Calculated properties

With PBEsol, we obtain for Ge₂BiSb₃Te₄Se₄ [Cm] an average distance between Te and its 2 nearest neighbours of 2.839 Å and an average distance between Se and its 2 nearest neighbours of 2.796 Å.
Calculations on PbSi2Ge3 [I-4m2] with PBE yield a formation energy of 0.17 eV atom⁻¹.
With MACE-MPA-0 (machine-learned potential), we obtain for a neutral tellurium self-interstitial in TaMoSe₂Te₂ [P6̄m2] (24 atoms per supercell, pure elements as reference) (remark: doubtful: it includes the strain energy of another functional's geometry) a formation enthalpy of 3.14 eV.
Calculations on neutral silicon on the germanium site (site 5 of 9) in Ge₉Si [Cm] (supercell of 30 atoms) with LDA yield a mean outward NN displacement Δr around the defect of -0.037 Å and a largest displacement magnitude among host-lattice atoms of 0.039 Å.
Calculations on Ta2TiVSe8 [C2/m] with PET-OMat-S (machine-learned potential) yield a Debye temperature from elastic constants of 306.6 K.
With PBEsol, we obtain for the (101̄0) Na₂Li₄InSb surface [R3̄m] (slab thickness = 6.9 Å) a γ_surf of 0.63 J m⁻².
Calculations on the neutral nitrogen vacancy (site 3 of 4) in In₆GaAlN₈ [P3m1] (supercell of 32 atoms) with PBEsol yield a theoretical maximum bandgap in the neighbourhood of the Fermi energy of 1.044 eV and a theoretical highest occupied to lowest unoccupied eigenvalue gap of 0.000 eV.
With LDA, we obtain for the neutral nitrogen vacancy (site 2 of 4) in Ge₃Si₃N₈ [Imm2] (28 atoms per supercell, pure elements as reference) a formation enthalpy of 3.60 eV.
With HSE06@PBE, we obtain for a sheet of WMoS4 [Pmma] (1 layer) an electron affinity of 3.62 eV.
Calculations on In₃AlN₄ [Pmc2₁] with PBE yield an atomic volume of 14.5 Å^3/atom.
With LDA, we obtain for LiYCu4 [F-43m] a density of electronic states g(E) within roughly 0.4 eV on either side of the Fermi level of 0.507 states/eV per atom.
Calculations on the (112̄0) Sn₂GeSi surface [P3m1] (film thickness: 6.4 Å, termination: H) with LDA (remark: doubtful: it includes the strain energy of another functional's geometry) yield a γ (relative to bulk and molecular H₂) of 0.058 J m⁻².
Calculations on the (101̄0) NiAs-type NiSb surface (slab thickness = 6.9 Å) with PBE yield a density of electronic states g(E) within roughly 0.2 eV on either side of the Fermi level of 0.915 states/eV per atom.
Calculations on V substituting for Zr in ZrP2 [Pnma] (1 in 8) with TPSS yield a density of electronic states g(E) within roughly 0.4 eV on either side of the Fermi level of 0.285 states/eV per atom.
With MS2, we obtain for indium on the germanium site in GeFe₂O₄ [I4₁/amd] (1 of 4 replaced) (remark: doubtful: it includes the strain energy of another functional's geometry) a ΔE_sub of 0.28 eV.
Calculations on the (110) zinc-blende AlSb surface (slab thickness = 13.1 Å) with HSEsol yield an IP of 5.32 eV. In experiments on it, the ionisation energy is 5.22 eV (single crystal, (110) face, 2e+17 carriers per cm³, 300 K, p-type, photoemission threshold).
With PBEsol, we obtain for the (001) surface of SnOS [P213] (8.6 Å film) a γ_surf of 0.66 J m⁻².
Calculations on KNaNb₂O₆ [R3] with PBEsol (remark: doubtful) yield a hole effective mass (harmonic mean over directions) of 1.690 m0.
With PBEsol, we obtain for Hf₃W₃C₅ [Cm] a density of electronic states g(E) within roughly 0.4 eV on either side of the Fermi level of 0.353 states/eV per atom.
Calculations on the neutral lanthanum vacancy (site 2 of 3) in La₃YO₆ [Cm] (supercell of 30 atoms) with r2SCAN+rVV10 yield a total spin moment per cell of 3 μB and a largest on-site spin moment of 0.349 μB.
With r2SCAN, we obtain for Y₂Lu₂SO₅ [C2] (remark: doubtful) an average electron effective mass of 0.45 m0.
Calculations on phosphorus on the sulfur site (site 1 of 3) in NbMoS₃Se [P3m1] (1 of 12 replaced) with PBE+D3(BJ) yield a density of electronic states g(E) within roughly 0.4 eV on either side of the Fermi level of 0.458 states/eV per atom.
With r2SCAN+D3(BJ), we obtain for a 2D sheet of BiSbSTe₂ [R3m] (1 layer thick) (remark: doubtful) an electron affinity of 4.85 eV.
Calculations on a neutral tantalum self-interstitial in TaW₂MoS₈ [P3m1] (supercell of 36 atoms) with optB88-vdW yield a density of electronic states g(E) within roughly 0.4 eV on either side of the Fermi level of 0.335 states/eV per atom.
With PBE, we obtain for ScY2AlO6 [P-6m2] a formation energy of -3.38 eV atom⁻¹.
With PET-MAD-S 1.6 (machine-learned potential), we obtain for LiCu₂Cd [P6₃/mmc] a formation energy of -0.01 eV atom⁻¹.
Calculations on Al₄As₃PO₁₆ [I4̄] with PBEsol yield an average electron effective mass of 0.63 m0.
Calculations on the neutral boron vacancy in AlB2-type MnB₂ (supercell of 24 atoms) with LDA yield a density of electronic states g(E) within roughly 0.4 eV on either side of the Fermi level of 0.398 states/eV per atom, a total spin moment per cell of 0.000 μB and a largest on-site spin moment of 1.994 μB.
With PBE+D3(BJ), we obtain for the (100) Zn₅S₂Se₂Te surface [I4̄m2] (slab thickness = 6.1 Å) (remark: doubtful: it includes the strain energy of another functional's geometry) a γ_surf of 0.57 J m⁻².
With HSE06@PBE, we obtain for the (112̄0) ferroelectric LiNbO₃ surface [R3c] (slab thickness = 7.8 Å) a theoretical bandgap energy of 4.92 eV. In experiments on bulk LiNbO3 (R3c), the band gap is 4.0 eV (approximate).
With r2SCAN, we obtain for Ga₂AsSb [P3m1] a unit-cell edge length a of 4.168 Å and a c lattice constant of 6.876 Å.
Calculations on neutral oxygen at an interstitial site in CsBC₇ [Amm2] (supercell of 36 atoms) with PBEsol yield a largest displacement magnitude among host-lattice atoms of 0.231 Å.